First-principles data

cubic AgCu3V4O12 (space group Im-3), neutral vanadium antisite on the Cu site, supercell size: 40 atoms / r2SCAN+D3(BJ) (remark: doubtful: the cells may be in different spin or electronic states, so their differences needn't come from the stated change) / D(E) averaged from about 0.4 eV below to about 0.4 eV above E_F: 0.300 states/eV per atom
HfTa2Nb2C5 (space group R-3m), neutral Nb vacancy, 40-atom cell / r²SCAN / D(E) averaged from about 0.4 eV below to about 0.4 eV above E_F: 0.268 states/eV per atom
monoclinic Ti6V2CN3 (space group Cm), P-for-N substitution (P_N) (site 2 of 3), P doping level: 11.1% / HSE / D(E) averaged from about 0.4 eV below to about 0.4 eV above E_F: 0.429 states/eV per atom
tetragonal BaMg2InGa (space group I4mm), neutral Mg vacancy defect (Vac_Mg), supercell size: 25 atoms / HSEsol / D(E) averaged from about 0.4 eV below to about 0.4 eV above E_F: 0.487 states/eV per atom
hexagonal SrMg5 (space group P6/mmm), Ca-for-Sr substitution (Ca_Sr), substitution level 1/12 / HSE / D(E) averaged from about 0.4 eV below to about 0.4 eV above E_F: 0.492 states/eV per atom
tetragonal YZnGa5 (space group P4/mmm), neutral Y interstitial (Y_i), supercell size: 28 atoms / r²SCAN / D(E) averaged from about 0.4 eV below to about 0.4 eV above E_F: 0.317 states/eV per atom
trigonal TaSn4Se10 (space group P-3m1), Te-for-Se substitution (Te_Se) (site 2 of 5), substitution level 1/30 / r2SCAN+rVV10 (remark: doubtful) / D(E) averaged from about 0.4 eV below to about 0.4 eV above E_F: 0.195 states/eV per atom
tetragonal HfRhCoIn (space group I-4m2) / r²SCAN / D(E) averaged from about 0.4 eV below to about 0.4 eV above E_F: 0.312 states/eV per atom / largest atomic spin magnetic moment: 1.508 Bohr magnetons
tetragonal Lu2Ni2In (space group P4/mbm), Mg-for-In substitution (Mg_In), substitution level 1/6 / SG4 / D(E) averaged from about 0.4 eV below to about 0.4 eV above E_F: 0.697 states/eV per atom
trigonal Ta2MoCo8Ni (space group P3m1) / r²SCAN / D(E) averaged from about 0.4 eV below to about 0.4 eV above E_F: 1.133 states/eV per atom / spin polarization near the Fermi level: -23.75 % / largest atomic spin magnetic moment: 1.546 Bohr magnetons
tetragonal NbRh (space group P4/mmm), W-for-Nb substitution (W_Nb), W doping level: 25% / r²SCAN / D(E) averaged from about 0.4 eV below to about 0.4 eV above E_F: 0.760 states/eV per atom
cubic SrNiO3 / r²SCAN (remark: doubtful) / D(E) averaged from about 0.4 eV below to about 0.4 eV above E_F: 0.717 states/eV per atom / largest atomic spin magnetic moment: 0.739 Bohr magnetons / spin polarization near the Fermi level: -28.95 %
tetragonal La9AlSn2 (space group P4/mmm) / r²SCAN / D(E) averaged from about 0.4 eV below to about 0.4 eV above E_F: 1.153 states/eV per atom
orthorhombic Sc5BiTe4 (space group Immm), neutral Bi antisite on the Sc site (Bi_Sc) (site 2 of 3), supercell size: 30 atoms / r2SCAN+SOC / D(E) averaged from about 0.4 eV below to about 0.4 eV above E_F: 0.675 states/eV per atom
rhombohedral Cr3GaHfSe8 (space group R3m), neutral F interstitial (F_i), supercell size: 26 atoms / GGA-PBEsol (remark: doubtful: the moment doesn't fit the electron count, so bands are partly filled on this k-mesh) / D(E) averaged from about 0.4 eV below to about 0.4 eV above E_F: 0.203 states/eV per atom / spin polarization near the Fermi level: 6.19 % / net magnetic moment of the simulation cell (spin only): 18.23 Bohr magnetons / largest atomic spin magnetic moment: 2.845 Bohr magnetons
tetragonal RuPt2CuAl2 (space group P-4m2), neutral Cu antisite on the Pt site (Cu_Pt), supercell size: 24 atoms / r²SCAN / D(E) averaged from about 0.4 eV below to about 0.4 eV above E_F: 0.621 states/eV per atom
orthorhombic Ir5In3 (space group Cmmm) / LDA / D(E) averaged from about 0.4 eV below to about 0.4 eV above E_F: 0.932 states/eV per atom
Ag2Cu7 (space group R-3), Pt substituting for Cu (next to 6 Ag and 6 Cu), 1 in 28 / HSE / D(E) averaged from about 0.4 eV below to about 0.4 eV above E_F: 0.233 states/eV per atom
rhombohedral Zr3TaS8 (space group R-3m), neutral C interstitial (C_i), supercell size: 24 atoms / TM / D(E) averaged from about 0.4 eV below to about 0.4 eV above E_F: 0.274 states/eV per atom
FeAl6 (space group Cmcm), Co substituting for Al (site 3 of 3), 1 in 24 / GGA-PBEsol / D(E) averaged from about 0.4 eV below to about 0.4 eV above E_F: 0.368 states/eV per atom
TiWP2 (space group P-3m1) / HSE / D(E) averaged from about 0.4 eV below to about 0.4 eV above E_F: 0.328 states/eV per atom
tetragonal CoSn2 (space group I4/mcm), Nb-for-Sn substitution (Nb_Sn), Nb doping level: 25% / LDA / D(E) averaged from about 0.4 eV below to about 0.4 eV above E_F: 0.742 states/eV per atom
Sc2SbSe (space group R-3m) / LDA / D(E) averaged from about 0.4 eV below to about 0.4 eV above E_F: 0.493 states/eV per atom
rhombohedral Ca2BiS (space group R-3m) / HSE / D(E) averaged from about 0.4 eV below to about 0.4 eV above E_F: 0.248 states/eV per atom